Computed values

We ran PBEsol on MgLiVO4 in Cmcm and found that its ⟨ε∞⟩ is 3.636 and its n∞ (orientational average) is 1.907.

We ran r2SCAN+D4 on La2TeSeO6F2 in P1 and found that its ⟨ε∞⟩ is 2.964 and its n∞ (orientational average) is 1.722.

When Cs2Li2TiTe4 in C222 is calculated with LDA (remark: doubtful), the ⟨ε∞⟩ is 5.062 and the n∞ (orientational average) is 2.250.

We ran PBEsol on NaGaGeSe4 in I-4 and found that its ⟨ε∞⟩ is 6.127, its n∞ (orientational average) is 2.475 and its birefringence n∥ − n⊥ relative to the optic axis is -0.034.

When Ca2SnF8 in C2/m is calculated with r²SCAN, the ⟨ε∞⟩ is 2.166 and the n∞ (orientational average) is 1.472.

We ran PBEsol on Rb3K3Hg3Te2Se in Imm2 and found that its ⟨ε∞⟩ is 6.702 and its n∞ (orientational average) is 2.589.

We ran r2SCAN+D4 on coesite (SiO2) in C2/c (+1% biaxial strain in the (010) plane) and found that its ⟨ε∞⟩ is 2.527 and its n∞ (orientational average) is 1.590. Experiment gives unstrained SiO2 (coesite, C2/c) a refractive index of 1.59 (at 589 nm, mean index). Experiment gives unstrained SiO2 (α-quartz, P3121) an electronic permittivity of 2.4.

We ran PBEsol on Ba3Lu2Se6 in I4/mmm (remark: doubtful) and found that its ⟨ε∞⟩ is 6.237 and its n∞ (orientational average) is 2.497.